Computed values

DD-RSH-CAM predicts that S on O's site in beta-B2O3 (space group Cmc21) (site 4a at 0 0.25 0.93) has a transition level above valence band (-2/-4) of 10.15 eV and a transition level below conduction band (-2/-4) of 2.81 eV.
r²SCAN predicts that a dilute Si solute in NaLuPd6O8 (space group Pm-3) (remark: it replaces Pd; with a chemical potential of -0.17 eV for the replaced atom) has a heat of solution from its element of -2.64 eV.
r²SCAN with HSE06 band edges gives a Bi self-interstitial in Ga5Bi3O12 (space group Ia-3d) (remark: further charges may be stable) a transition level above valence band (+3/+1) of 2.60 eV, a transition level below conduction band (+3/+1) of 1.81 eV, a transition level above valence band (+1/-1) of 3.25 eV and a transition level below conduction band (+1/-1) of 1.16 eV.
r²SCAN with HSE06 band edges gives a F substitutional on S in ordered AgGaSe1.5S0.5 (space group C2) (under the most favorable growth conditions for the defect) a formation energy with Fermi level in mid gap of 1.13 eV.
r²SCAN predicts that N and P on each other's sites in Zn2PN3 (space group Cmc21) (charge: 0) has an energy to exchange two nearby atoms of 7.73 eV.
r²SCAN gives PtPd2Fe3(010) (space group Cmmm) (terminated by FePd over FePt) an outer atoms move out from slab middle (Fe) of -0.15 Å and an outer atoms move out from slab middle (Pd) of 0.02 Å.
r²SCAN gives a substitutionally disordered alloy of Nb5Se3Te (space group I4/m) a mixing energy of 10.6 meV/atom, an interaction parameter of 0.127 eV per shared site, a density of 7.73 g/cm³ and a volume above Vegard's law of 0.3 %.
r²SCAN with HSE06 band edges predicts that a Li vacancy in trilithium hexafluoroaluminate (space group Pna2_1) (4a (0.13, 0.65, 0.49)) (remark: further charges may be stable) has a unpaired electrons (charge 0) of 1 and a unpaired electrons (charge -1) of 0.00.
r²SCAN predicts that Y4Ge3(100) (space group I-43d) (terminated by half a layer of Ge over 2 Y) has a work function of 2.71 eV.
r²SCAN predicts that In2MgN2(10-14) (space group R-3m) (terminated by In over N, from the bulk band edges) has an electron affinity of 3.47 eV.
DD-RSH-CAM gives Zn vacancy in MgCd2ZnTe4 (space group I-4) (remark: further charges may be stable) a transition level above valence band (+2/0) of 0.41 eV, a transition level below conduction band (+2/0) of 2.22 eV, a transition level above valence band (0/-1) of 0.93 eV, a transition level below conduction band (0/-1) of 1.70 eV, a transition level above valence band (-1/-2) of 0.97 eV and a transition level below conduction band (-1/-2) of 1.66 eV.
r²SCAN gives STO(110) (space group P4mm) (terminated by half a layer of O over SrTiO, from the bulk band edges) an electron affinity of 4.05 eV. Experimentally, SrTiO3 (Pm-3m) has an electron affinity of 3.9 eV.
r²SCAN predicts that Al8Fe4Dy(101) (space group I4/mmm) (terminated by Al over Fe2Al2) has a work function of 4.28 eV.
r²SCAN with HSE06 band edges predicts that As on Te's site in AgAsTeO6 (space group P-31c) (remark: further charges may be stable) has an emission width at 300 K (electron capture at charge 0) of 0.33 eV.
r²SCAN+U+rVV10 predicts that the (001) surface of Rb3Mn2Cl7 (space group I4/mmm) (ending in Cl over Rb) has a surface energy of 0.17 J/m2.
r²SCAN with HSE06 band edges gives a C substitutional on N in β-NaFeO2-type cadmium germanium nitride (Wyckoff position 4a at (0.11, 0.16, 0.42), chemical potentials set by the host's decomposition phases) a formation energy with Fermi level in mid gap of 3.06 eV.